Calculated properties

cesium potassium thallium bromide CsK3Tl2Br6 (No. 12) | r2SCAN+rVV10 | hole mass along an axis tilted 22° from [10−1]: 1.3 m_e | hole mass along an axis tilted 19° from [101]: 3.4 m_e | b-axis hole effective mass: 3.8 m_e
tin (No. 191) | r2SCAN | wavelength of the reflectance dip: 660 nm | dip reflectivity R_dip: 78 %
Cu2AlSeS2 (No. 9) | r2SCAN | average QTAIM charge of Cu: 0.59 e | average QTAIM charge of Al: 2.27 e | average QTAIM charge of Se: -1.25 e | average QTAIM charge of S: -1.10 e
barium chromium tin oxide Ba4CrSn3O12 (No. 229) | r2SCAN+U | magnetic moment on the chromium atom: 1.79 Bohr magnetons
Ba2PuSbO6 (I4/m) | r2SCAN shifted to the HSE06 gap | refractive index for 589 nm light polarised normal to the c axis: 2.06 | refractive index at 589 nm for light polarized along c: 2.19
Sc2MgRh4Ga intermetallic (No. 123) | r2SCAN | mean Sc Bader volume: 9.6 Å^3 | mean Mg Bader volume: 5.2 Å^3 | mean Rh Bader volume: 21.1 Å^3 | mean Ga Bader volume: 12.9 Å^3
strontium iridium niobium oxide Sr2IrNbO6 (No. 225), 193Ir Mössbauer spectrum | r2SCAN | Ir Mössbauer isomer shift with respect to iridium metal: -1.90 mm/s | quadrupole splitting (QS) at the Ir site: 0.00 mm/s
Mn3O2F6 (No. 7) | r2SCAN+U | manganese 3d occupation number per atom: 4.7 | normalized first moment of the occupied Mn 3d projected density of states about E_F: -4.69 eV | oxygen 2p occupation number per atom: 5.0 | normalized first moment of the occupied O 2p projected density of states about E_F: -3.70 eV | fluorine 2p occupation number per atom: 5.6 | normalized first moment of the occupied F 2p projected density of states about E_F: -4.84 eV
RbSrAlF6 (Imma) | r2SCAN | average QTAIM charge of Rb: 0.93 e | average QTAIM charge of Sr: 1.72 e | average QTAIM charge of Al: 2.64 e | average QTAIM charge of F: -0.88 e
hafnium molybdenum carbide HfMoC2 (No. 160) | r2SCAN | L* (CIELAB colour): 79 | CIE a*: -2 | CIELAB b*: 7 | C*_ab: 8
Ti4FeIr5 intermetallic (No. 123) | r2SCAN | D(E_F) with spin-orbit interaction: 0.78 per eV per atom | cohesive energy with SOC: 6.26 eV/atom
C7H12NO5P (No. 2) | r2SCAN+rVV10 | oxygen 2p occupation number per atom: 4.9 | occupied O 2p band centre relative to the VBM: -4.02 eV | nitrogen 2p occupation number per atom: 3.9 | occupied N 2p band centre relative to the VBM: -8.06 eV